| Crystal | Symmetry | Method | Result |
|---|---|---|---|
| Br2 Cs2 Se2 U1 | No. 139 | r2SCAN+rVV10 shifted to the HSE06 gap | computed onset–gap separation (E_onset − E_gap) 0.12 eV; lowest photon energy with direct absorption coefficient α_dir ≥ 10 μm⁻¹ 3.69 eV; direct absorption coefficient at 589 nm 1.7 per μm; ideal solar conversion efficiency of a 0.5 micron thick PV cell without phonon-assisted absorption 19.5 % |
| Ag3 Ge3 P6 Sn2 | No. 217 | r2SCAN meta-GGA | CBM effective mass 0.24 m₀ |
| Cu1 Ni3 Sc2 | No. 194 | r2SCAN meta-GGA | average Bader charge of Sc 1.50 e; average Bader charge of Ni -0.80 e; average Bader charge of Cu -0.60 e |
| Ca3 Ni2 O7 | No. 36 | r2SCAN+U | current spin polarisation P 100 % |
| Cd1 Cs1 H4 K1 | No. 63 | r2SCAN meta-GGA | average volume per atom 21.9 Å^3/atom |
| V6Mo5Si | Immm | r2SCAN meta-GGA | absorption cross section per unit volume of a small sphere in water from 400 to 700 nm 9.4 μm²/μm³; absorption cross section per unit volume of a small sphere in water from 700 to 1350 nm 3.1 μm²/μm³ |
| Hf1 S4 Te1 | No. 10 | r2SCAN+rVV10 | elastic modulus c46 -4.7 GPa |
| As1 Ca4 N1 Se1 | No. 107 | r2SCAN meta-GGA | electronic band gap at the r2SCAN level without SOC 1.31 eV |
| Bi1 Br1 O2 Sr1 | No. 63 | r2SCAN meta-GGA | bismuth 6s occupation number per atom 1.7; VBM-referenced center of mass of the occupied Bi 6s partial DOS -8.11 eV; bismuth 6p occupation number per atom 1.5; VBM-referenced center of mass of the occupied Bi 6p partial DOS -3.04 eV; oxygen 2p occupation number per atom 5.1; VBM-referenced center of mass of the occupied O 2p partial DOS -1.97 eV |
| Al24 Pt9 Y4 | No. 2 | r2SCAN meta-GGA | resistivity–mean free path product along the worst axis 68.7 ×10⁻¹⁶ Ω m² |
| Ca2LaSi4 | Immm | r2SCAN meta-GGA | shear modulus 50.4 GPa; E 121 GPa; lateral contraction ratio ν 0.21; ρ 3.47 g cm⁻³; inverse volume compressibility 68.4 GPa; universal anisotropy index A^U 0.17 |
| KSc2F7 | Cmmm | r2SCAN meta-GGA | a-axis hole effective mass 4.1 m₀; hole effective mass along [010] 9.6 m₀ |